Relaxed structures from a DFT study of Si on C's site at the C core of the 90° Shockley partial in SiC (F-43m)

They can include metastable forms and reference structures, such as a clean host or a free molecule. Learned potentials proposed many of the starting structures, and made any amorphous part.

The defect in the dipole's cell (C287Si289), relaxed in r2SCAN:
576
Lattice="15.0888 -15.1411 0.0158 16.9147 15.1411 -0.0209 0 0 12.3218" pbc="T T T"
Si 17.457 -12.283 0.012
C 12.056 -10.412 0.01
Si 13.838 -9.777 0.009
C 8.454 -7.878 0.019
C 13.826 -7.882 0.006
Si 15.61 -7.255 0.006
C 15.646 -5.366 0.005
C 20.926 -5.385 0.005
Si 22.698 -4.788 0.022
Si 6.614 -4.688 0.013
Si 17.433 -4.739 0.003
C 17.539 -2.851 0.001
C 22.751 -2.903 0.023
C 27.842 -2.912 0.008
C 6.531 -2.797 0.006
C 12.197 -2.825 0
Si 2.878 -2.186 0.011
Si 14.035 -2.203 0.003
C 2.616 -0.301 0.032
C 14.293 -0.322 0.004
Si 0.81 0.327 0.004
Si 6.052 0.368 0.018
C 16.277 2.192 0
C 27.268 2.162 0.005
Si 18.095 2.793 0.018
Si 29.044 2.833 -0.006
Si 12.816 2.893 -0.001
C 18.178 4.662 0.04
C 23.554 4.684 0.029
C 12.856 4.761 0.007
Si 19.962 5.346 0.009
Si 25.357 5.334 0.005
Si 14.619 5.372 0.008
C 9.331 7.241 -0.003
C 14.565 7.257 0.044
C 20.044 7.253 0.044
Si 11.092 7.852 0.021
Si 21.807 7.891 0.031
C 11.077 9.716 0.047
C 16.337 9.847 0.037
C 21.747 9.798 -0.001
Si 12.822 10.359 0.008
Si 18.13 10.421 -0.001
C 18.031 12.309 -0.014
Si 14.465 12.919 -0.015
Si 10.911 0.498 0.138
Si 23.546 2.757 0.065
Si 24.52 -2.323 0.169
Si 16.278 7.979 0.207
C 25.054 -0.499 0.604
Si 8.812 0.505 1.167
C 26.587 -0.489 1.316
C 9.415 -2.729 1.449
C 13.053 -12.93 1.547
C 14.739 -10.404 1.548
C 20.028 -10.367 1.531
Si 16.506 -9.771 1.547
C 11.137 -7.884 1.547
C 16.492 -7.885 1.545
C 21.771 -7.884 1.537
Si 12.935 -7.253 1.548
Si 18.261 -7.253 1.543
C 12.97 -5.352 1.548
C 18.293 -5.373 1.543
C 7.56 -5.293 1.55
Si 20.067 -4.759 1.545
Si 9.375 -4.658 1.51
Si 14.775 -4.732 1.546
C 20.15 -2.877 1.54
C 14.881 -2.84 1.548
Si 11.34 -2.151 1.527
Si 16.698 -2.212 1.541
C 22.171 -0.385 1.489
C 16.938 -0.329 1.529
Si 18.767 0.289 1.506
Si 30.171 0.318 1.512
C 3.259 2.231 1.534
C 13.645 2.218 1.54
C 18.973 2.166 1.544
C 8.445 2.318 1.466
Si 15.425 2.844 1.54
Si 20.801 2.796 1.538
Si 4.981 2.905 1.517
Si 10.195 2.946 1.525
C 15.493 4.734 1.543
C 20.856 4.703 1.548
C 26.248 4.67 1.539
C 10.211 4.794 1.539
Si 6.693 5.401 1.507
Si 11.979 5.38 1.547
Si 17.274 5.359 1.547
Si 19.079 7.894 1.548
C 19.042 9.789 1.537
Si 20.826 10.434 1.535
C 15.358 12.313 1.538
Si 17.106 12.94 1.526
C 16.886 14.83 1.519
Si 14.814 -12.292 1.55
Si 11.135 -9.801 1.552
Si 23.539 -7.294 1.55
Si 7.566 -7.228 1.567
C 23.538 -5.446 1.558
Si 25.286 -4.837 1.625
C 3.826 -2.81 1.555
Si 21.923 -2.275 1.553
Si 26.961 -2.324 1.555
Si 5.612 -2.141 1.568
C 5.336 -0.254 1.613
C 11.756 -0.299 1.589
Si 3.48 0.347 1.564
Si 13.5 0.326 1.558
Si 26.27 2.731 1.552
Si 22.665 5.328 1.572
C 11.955 7.244 1.57
C 17.291 7.259 1.612
C 22.701 7.253 1.566
Si 13.7 7.877 1.572
C 13.701 9.759 1.558
Si 15.442 10.44 1.562
C 25.26 -2.993 1.714
C 24.386 2.108 1.656
Si 23.919 0.232 1.869
C 9.091 -0.276 2.894
Si 8.602 -2.103 3.022
C 29.272 -0.322 3.014
Si 21.342 0.262 3.02
Si 27.398 0.272 2.964
Si 7.575 2.947 3.015
C 7.574 4.8 3.042
C 15.714 -12.923 3.089
Si 17.464 -12.285 3.093
C 12.053 -10.419 3.088
C 17.394 -10.402 3.087
Si 13.836 -9.78 3.087
Si 19.148 -9.761 3.081
C 8.458 -7.882 3.101
C 13.827 -7.886 3.086
C 19.129 -7.89 3.082
Si 15.61 -7.257 3.085
Si 20.891 -7.277 3.079
Si 10.248 -7.229 3.086
C 15.648 -5.368 3.084
C 20.902 -5.421 3.084
C 10.263 -5.3 3.072
Si 22.666 -4.847 3.091
Si 12.086 -4.703 3.087
Si 17.433 -4.74 3.083
Si 6.657 -4.635 3.094
C 22.674 -3.021 3.089
C 17.537 -2.854 3.081
C 27.841 -2.894 3.105
C 12.168 -2.805 3.096
C 6.648 -2.667 3.092
Si 2.866 -2.196 3.089
Si 14.027 -2.192 3.09
Si 19.328 -2.236 3.079
C 19.551 -0.352 3.061
C 2.622 -0.305 3.087
C 14.297 -0.309 3.111
Si 0.822 0.327 3.071
Si 10.864 0.347 3.091
Si 16.106 0.319 3.086
C 11.013 2.237 3.06
C 16.287 2.208 3.078
C 21.664 2.151 3.099
C 27.244 2.169 3.065
C 5.82 2.351 3.069
Si 18.092 2.83 3.075
Si 29.034 2.824 3.06
Si 12.788 2.854 3.076
C 12.842 4.736 3.084
C 18.164 4.726 3.081
C 23.554 4.68 3.131
Si 25.359 5.33 3.088
Si 9.335 5.399 3.074
Si 14.614 5.364 3.083
Si 19.961 5.354 3.084
C 14.617 7.248 3.092
C 9.322 7.252 3.086
C 19.985 7.262 3.084
Si 11.085 7.849 3.109
Si 16.39 7.885 3.115
Si 21.782 7.905 3.088
C 11.08 9.703 3.132
C 16.351 9.779 3.084
C 21.766 9.83 3.076
Si 12.814 10.367 3.099
Si 18.12 10.409 3.076
C 18.023 12.299 3.065
Si 14.455 12.937 3.063
Si 6.012 0.501 3.215
Si 23.537 2.756 3.187
Si 24.354 -2.347 3.266
C 23.844 -0.514 3.731
Si 8.105 0.511 4.251
C 22.306 -0.507 4.405
C 26.73 -0.375 4.548
C 8.435 2.321 4.549
C 13.039 -12.93 4.622
Si 14.809 -12.296 4.628
C 14.735 -10.407 4.629
C 20.026 -10.365 4.63
Si 11.154 -9.778 4.63
Si 16.504 -9.774 4.627
C 11.15 -7.871 4.623
C 16.489 -7.888 4.626
C 21.768 -7.883 4.621
Si 18.258 -7.258 4.622
Si 23.532 -7.284 4.637
Si 7.554 -7.231 4.637
Si 12.942 -7.247 4.625
C 12.977 -5.351 4.622
C 18.288 -5.381 4.623
C 23.537 -5.429 4.645
C 7.554 -5.3 4.633
Si 20.061 -4.775 4.623
Si 9.369 -4.662 4.623
Si 14.779 -4.731 4.623
C 20.138 -2.905 4.62
C 3.806 -2.831 4.623
C 14.888 -2.842 4.623
C 9.405 -2.733 4.619
Si 21.906 -2.334 4.612
Si 26.951 -2.265 4.632
Si 16.7 -2.209 4.62
Si 5.575 -2.145 4.628
C 16.941 -0.324 4.62
Si 3.417 0.336 4.646
Si 13.437 0.339 4.647
Si 18.746 0.304 4.602
Si 30.15 0.32 4.571
C 3.252 2.229 4.622
C 13.635 2.221 4.62
C 18.954 2.195 4.617
Si 15.423 2.845 4.617
Si 20.78 2.815 4.621
Si 26.341 2.81 4.637
Si 4.976 2.909 4.62
Si 10.191 2.901 4.598
C 15.492 4.734 4.621
C 20.845 4.716 4.627
C 26.285 4.713 4.622
C 10.21 4.767 4.609
Si 22.653 5.339 4.649
Si 6.693 5.399 4.593
Si 11.978 5.371 4.626
Si 17.277 5.36 4.619
C 11.973 7.238 4.638
C 17.291 7.253 4.62
C 22.674 7.258 4.631
Si 13.732 7.872 4.628
Si 19.073 7.884 4.621
C 13.706 9.748 4.628
C 19.036 9.78 4.614
Si 15.452 10.408 4.616
Si 20.816 10.422 4.614
C 15.362 12.297 4.602
Si 17.105 12.937 4.602
C 16.886 14.829 4.584
Si 25.291 -4.823 4.683
C 25.272 -2.972 4.739
Si 11.298 -2.153 4.651
C 5.162 -0.283 4.682
C 11.576 -0.269 4.694
C 24.561 2.142 4.74
Si 24.986 0.26 4.953
C 7.824 -0.284 5.96
Si 21.516 0.253 6.047
C 10.278 -5.326 6.15
Si 8.321 -2.136 6.093
C 19.639 -0.355 6.097
C 29.355 -0.326 6.124
Si 27.563 0.271 6.081
C 21.696 2.152 6.135
C 5.871 2.256 6.144
Si 7.584 2.933 6.101
C 7.573 4.788 6.127
Si 9.337 5.387 6.146
Si 16.395 7.89 6.128
C 18.028 12.302 6.146
Si 14.46 12.927 6.137
C 15.708 -12.923 6.17
Si 17.457 -12.284 6.172
C 12.057 -10.411 6.172
C 17.393 -10.397 6.168
Si 13.839 -9.776 6.17
Si 19.146 -9.744 6.163
C 8.459 -7.879 6.173
C 13.827 -7.882 6.168
C 19.134 -7.872 6.164
Si 15.61 -7.255 6.166
Si 20.902 -7.258 6.162
Si 10.252 -7.238 6.162
C 15.647 -5.366 6.166
C 20.925 -5.386 6.167
Si 22.696 -4.788 6.184
Si 6.605 -4.693 6.172
Si 12.095 -4.714 6.161
Si 17.434 -4.739 6.163
C 17.54 -2.852 6.16
C 22.751 -2.903 6.185
C 27.838 -2.908 6.166
C 6.526 -2.802 6.167
C 12.198 -2.823 6.16
Si 2.873 -2.193 6.172
Si 14.036 -2.199 6.162
Si 19.339 -2.233 6.15
C 2.613 -0.306 6.193
C 14.295 -0.315 6.164
Si 0.809 0.326 6.164
Si 16.094 0.318 6.151
Si 6.049 0.362 6.177
C 16.279 2.207 6.158
C 27.268 2.163 6.167
C 11.069 2.346 6.153
Si 18.084 2.832 6.152
Si 23.548 2.755 6.225
Si 29.045 2.834 6.155
Si 12.822 2.898 6.16
C 18.158 4.725 6.159
C 23.557 4.681 6.187
C 12.863 4.765 6.166
Si 25.359 5.333 6.164
Si 14.625 5.379 6.162
Si 19.955 5.351 6.165
C 9.324 7.241 6.154
C 14.624 7.259 6.161
C 19.975 7.251 6.16
Si 11.082 7.854 6.173
Si 21.766 7.887 6.166
C 11.07 9.718 6.205
C 16.355 9.783 6.15
C 21.734 9.79 6.157
Si 12.814 10.364 6.162
Si 18.123 10.412 6.152
Si 24.519 -2.322 6.331
Si 10.913 0.501 6.298
C 25.053 -0.499 6.766
Si 8.812 0.505 7.326
C 26.587 -0.489 7.477
C 9.415 -2.73 7.609
C 8.444 2.318 7.626
C 17.291 7.258 7.633
C 13.052 -12.93 7.708
Si 14.814 -12.292 7.711
C 14.739 -10.404 7.71
C 20.028 -10.367 7.691
Si 11.135 -9.801 7.713
Si 16.506 -9.771 7.708
C 11.137 -7.884 7.707
C 16.492 -7.885 7.706
C 21.771 -7.884 7.699
Si 12.935 -7.253 7.708
Si 18.261 -7.253 7.705
Si 23.539 -7.294 7.711
Si 7.566 -7.228 7.713
C 12.97 -5.352 7.708
C 18.292 -5.373 7.704
C 23.538 -5.447 7.72
C 7.56 -5.293 7.706
Si 20.066 -4.759 7.706
Si 9.375 -4.658 7.668
Si 14.775 -4.732 7.706
C 20.15 -2.877 7.7
C 3.826 -2.81 7.716
C 14.881 -2.84 7.707
Si 21.923 -2.275 7.715
Si 26.961 -2.324 7.715
Si 11.34 -2.151 7.687
Si 16.698 -2.212 7.698
Si 5.612 -2.141 7.729
C 22.171 -0.385 7.65
C 11.756 -0.299 7.75
C 16.939 -0.329 7.684
Si 3.479 0.347 7.724
Si 13.5 0.326 7.719
Si 18.768 0.289 7.65
Si 30.171 0.319 7.672
C 3.259 2.231 7.694
C 13.645 2.218 7.702
C 18.973 2.166 7.672
Si 26.271 2.731 7.713
Si 15.425 2.844 7.701
Si 20.801 2.796 7.69
Si 4.981 2.905 7.676
Si 10.195 2.946 7.684
C 15.494 4.734 7.702
C 20.856 4.704 7.699
C 26.248 4.67 7.7
C 10.211 4.794 7.697
Si 22.665 5.328 7.724
Si 6.693 5.401 7.668
Si 11.978 5.38 7.703
Si 17.274 5.359 7.695
C 11.955 7.244 7.704
C 22.702 7.253 7.695
Si 13.7 7.877 7.684
Si 19.079 7.895 7.695
C 13.701 9.759 7.701
C 19.042 9.79 7.696
Si 15.441 10.44 7.672
Si 20.826 10.434 7.696
C 15.358 12.312 7.671
Si 17.106 12.941 7.683
C 16.886 14.83 7.679
Si 25.286 -4.837 7.786
C 5.335 -0.254 7.774
C 24.386 2.108 7.817
C 25.26 -2.993 7.876
Si 23.919 0.233 8.03
Si 16.272 7.974 9.035
C 9.092 -0.276 9.053
Si 27.399 0.27 9.125
C 12.052 -10.419 9.25
C 17.394 -10.401 9.248
Si 13.836 -9.781 9.248
Si 19.148 -9.761 9.242
C 13.826 -7.886 9.247
C 19.13 -7.89 9.243
Si 15.609 -7.257 9.246
Si 20.893 -7.277 9.241
Si 10.245 -7.228 9.245
C 15.647 -5.368 9.245
C 20.903 -5.42 9.246
C 10.263 -5.3 9.231
Si 12.085 -4.704 9.247
Si 17.433 -4.74 9.243
C 17.536 -2.854 9.24
Si 2.87 -2.188 9.25
Si 14.026 -2.196 9.25
Si 19.326 -2.233 9.237
Si 8.605 -2.102 9.181
C 2.624 -0.3 9.248
C 19.548 -0.347 9.215
C 29.274 -0.327 9.172
Si 0.822 0.329 9.232
Si 16.105 0.309 9.243
Si 21.34 0.264 9.179
C 11.009 2.236 9.219
C 16.285 2.193 9.236
C 27.244 2.168 9.226
C 5.82 2.355 9.228
Si 12.782 2.849 9.236
Si 18.102 2.791 9.21
Si 29.033 2.823 9.222
Si 7.576 2.948 9.175
C 12.836 4.732 9.242
C 18.184 4.663 9.2
C 7.576 4.802 9.203
Si 19.969 5.349 9.239
Si 25.357 5.331 9.247
Si 9.337 5.399 9.234
Si 14.608 5.356 9.237
C 14.557 7.245 9.209
C 9.329 7.252 9.243
C 20.056 7.266 9.2
Si 21.823 7.909 9.223
C 16.333 9.842 9.197
C 21.779 9.839 9.234
Si 18.127 10.419 9.229
C 18.027 12.307 9.225
Si 14.46 12.929 9.215
C 15.714 -12.922 9.25
Si 17.464 -12.284 9.253
C 8.454 -7.881 9.256
Si 22.667 -4.847 9.253
Si 6.665 -4.629 9.253
C 22.675 -3.021 9.251
C 27.845 -2.898 9.263
C 12.167 -2.806 9.256
C 6.655 -2.661 9.252
C 14.296 -0.316 9.271
Si 10.862 0.345 9.252
C 21.661 2.153 9.256
Si 23.535 2.758 9.346
C 23.551 4.683 9.289
Si 11.095 7.847 9.261
C 11.086 9.701 9.29
Si 12.821 10.362 9.253
Si 24.355 -2.348 9.428
Si 6.015 0.507 9.374
C 23.843 -0.514 9.893
Si 8.106 0.512 10.41
C 22.304 -0.505 10.566
C 26.732 -0.377 10.709
Si 30.151 0.316 10.732
C 8.434 2.322 10.71
C 16.888 14.831 10.745
C 13.038 -12.933 10.784
Si 14.808 -12.297 10.789
C 14.735 -10.407 10.79
C 20.027 -10.363 10.791
Si 11.152 -9.778 10.791
Si 16.504 -9.774 10.788
C 11.146 -7.871 10.784
C 16.489 -7.888 10.787
C 21.774 -7.882 10.782
Si 18.258 -7.257 10.783
Si 23.54 -7.284 10.798
Si 7.56 -7.228 10.798
Si 12.939 -7.248 10.786
C 12.975 -5.352 10.783
C 18.287 -5.38 10.784
C 23.541 -5.43 10.806
C 7.559 -5.297 10.794
Si 20.06 -4.772 10.784
Si 25.297 -4.826 10.844
Si 9.371 -4.661 10.784
Si 14.778 -4.732 10.784
C 20.136 -2.9 10.781
C 3.826 -2.801 10.784
C 14.887 -2.845 10.784
C 9.406 -2.733 10.78
Si 21.905 -2.332 10.772
Si 26.957 -2.269 10.793
Si 11.295 -2.157 10.812
Si 16.699 -2.213 10.781
Si 5.588 -2.126 10.789
C 5.168 -0.269 10.842
C 16.94 -0.33 10.781
Si 3.42 0.341 10.807
Si 13.427 0.323 10.808
Si 18.745 0.298 10.763
C 3.253 2.233 10.783
C 13.615 2.195 10.781
C 18.953 2.185 10.778
Si 15.395 2.798 10.778
Si 20.777 2.813 10.782
Si 26.34 2.81 10.798
Si 4.977 2.911 10.781
Si 10.19 2.901 10.758
C 15.443 4.665 10.782
C 20.845 4.717 10.788
C 26.282 4.714 10.783
C 10.209 4.767 10.769
Si 17.269 5.098 10.779
Si 22.655 5.343 10.81
Si 6.696 5.399 10.754
Si 11.977 5.37 10.787
C 11.974 7.236 10.799
Si 17.298 7.252 10.78
C 22.685 7.263 10.792
Si 13.733 7.872 10.788
Si 19.326 7.973 10.782
C 13.711 9.746 10.789
C 19.083 9.845 10.775
Si 15.452 10.412 10.777
Si 20.848 10.465 10.775
C 15.365 12.3 10.763
Si 17.109 12.939 10.763
C 25.276 -2.974 10.9
C 11.57 -0.276 10.855
C 24.559 2.143 10.902
Si 24.987 0.26 11.114
C 7.826 -0.281 12.12
Si 21.514 0.255 12.209
Si 27.564 0.268 12.243
C 15.708 -12.923 12.331
C 17.394 -10.397 12.329
Si 19.146 -9.743 12.324
C 19.135 -7.871 12.324
Si 20.904 -7.257 12.322
Si 10.25 -7.238 12.326
C 10.278 -5.326 12.312
Si 12.095 -4.715 12.323
Si 19.338 -2.231 12.314
Si 8.324 -2.134 12.255
C 19.636 -0.351 12.264
C 29.357 -0.331 12.287
Si 16.093 0.308 12.315
C 21.693 2.154 12.299
C 5.872 2.26 12.307
C 11.064 2.344 12.315
Si 7.585 2.935 12.263
C 7.575 4.79 12.289
Si 9.339 5.386 12.309
